Computed values

amorphous SiO₂ with 4.1 OH/nm², reaction OH* + CF3COOH → O2CCF3* + H2O (surface group's replacement), 1.45 nm² supercell / transition-state theory on r2SCAN+rVV10 (remark: not checked against measurements; one patch of a glass that a learned potential made) / log10 of the reaction rate per free site in s⁻¹ from the gas at 1 Torr and 200 °C -1.9 / log10 of the reaction rate per free site in s⁻¹ from the gas at 1 Torr and 300 °C -1.8 / log10 of the reaction rate per free site in s⁻¹ from the gas at 1 Torr and 400 °C -1.6 / log10 of the surface reaction rate constant in s⁻¹, starting from the adsorbed state, at 100 °C -3.0 / log10 of the surface reaction rate constant in s⁻¹, starting from the adsorbed state, at 200 °C 0.0 / log10 of the surface reaction rate constant in s⁻¹, starting from the adsorbed state, at 300 °C 2.0
2×1 reconstruction of the clean Si(001) surface, reaction GeH3CH3(g) → GeH2CH3* + H* (dissociative adsorption) at the two atoms of one dimer (bare Si and bare Si), 2.36 nm² supercell / transition-state theory on HSE06-D3(BJ)//r2SCAN+rVV10 (remark: r2SCAN+rVV10 missed its lab check on barriers) / log10 of the reaction rate per free site in s⁻¹ from the gas at 1 Torr and 400 °C 4.4 / log10 of the reaction rate per free site in s⁻¹ from the gas at 1 Torr and 600 °C 3.8 / log10 of the reaction rate per free site in s⁻¹ from the gas at 1 Torr and 800 °C 3.5 / log10 of the reaction rate per free site in s⁻¹ from the gas at 1 Torr and 1000 °C 3.4 / log10 of the surface reaction rate constant in s⁻¹, starting from the adsorbed state, at 400 °C 9.9 / log10 of the surface reaction rate constant in s⁻¹, starting from the adsorbed state, at 600 °C 10.4
Si(110) surface with all other surface sites capped by H, reaction Ge2H6(g) → GeH3* + GeH3* (dissociative adsorption; GeH3 goes to the Si atom and GeH3 to the Ge atom) at two bonded surface atoms (bare Si and bare Ge), 1.25 nm² supercell / transition-state theory on RPBE//r2SCAN+rVV10 (remark: r2SCAN+rVV10 missed its lab check on barriers) / log10 of the reaction rate per free site in s⁻¹ from the gas at 1 Torr and 400 °C -4.4 / log10 of the reaction rate per free site in s⁻¹ from the gas at 1 Torr and 600 °C -3.0 / log10 of the reaction rate per free site in s⁻¹ from the gas at 1 Torr and 800 °C -2.1 / log10 of the reaction rate per free site in s⁻¹ from the gas at 1 Torr and 1000 °C -1.4